Calculated properties

HSE06 run on (110) As4Sc5Se surface (No. 87), 18.1 Å slab finished: theoretical band gap = 0.00 eV
r²SCAN run on YSc2Al intermetallic (No. 123) finished: density of states within about 0.4 eV of the Fermi level = 1.191 states/eV per atom